Calculated properties

When a neutral Ge-on-Si antisite (site 2 of 9) in GeSi9 in Cm (30-atom cell) is calculated with r2SCAN, the avg. 1NN radial relaxation around the defect (+ outward, − inward) is 0.034 Å and the maximum change in position of a host atom is 0.034 Å.

When a neutral Zn vacancy (site 1 of 2) in CdMgZn2S4 in P3m1 (32-atom cell) is calculated with PBEsol, the avg. 1NN radial relaxation around the defect (+ outward, − inward) is 0.023 Å and the maximum change in position of a host atom is 0.149 Å.

We ran r2SCAN on a neutral In vacancy (next to 1 As and 3 Sb) in In3Ga2As3Sb2 in Cm (30-atom cell) and found that its avg. 1NN radial relaxation around the defect (+ outward, − inward) is -0.503 Å and its maximum change in position of a host atom is 0.614 Å.

We ran PBEsol on the point defect V_{Nb}^× (site 1 of 4) in C6Nb5Ta in P-6, #174 (36-atom supercell) and found that its avg. 1NN radial relaxation around the defect (+ outward, − inward) is 0.487 Å and its maximum change in position of a host atom is 0.487 Å.

We ran r2SCAN on the point defect V_{O}^× (site 3 of 3) in alumina in R3m, #160 (35-atom supercell) and found that its avg. 1NN radial relaxation around the defect (+ outward, − inward) is -0.114 Å and its maximum change in position of a host atom is 0.656 Å.

When a neutral Ge vacancy (site 1 of 3) in SnGe3Si2N8 in Pm (28-atom cell) is calculated with PBE, the avg. 1NN radial relaxation around the defect (+ outward, − inward) is -0.011 Å and the maximum change in position of a host atom is 0.337 Å.

We ran PBE+D3(BJ) on the point defect V_{Mo}^× (site 1 of 2) in Mo2Se8TaW in Pmm2, #25 (24-atom supercell) and found that its avg. 1NN radial relaxation around the defect (+ outward, − inward) is 0.022 Å and its maximum change in position of a host atom is 0.087 Å.

We ran r2SCAN on the point defect Y_{Mg}^× (site 1 of 2) in C14 Mg2Y (36-atom supercell) (remark: doubtful: the result may have an error that comes from the set-up or the analysis) and found that its avg. 1NN radial relaxation around the defect (+ outward, − inward) is 0.088 Å.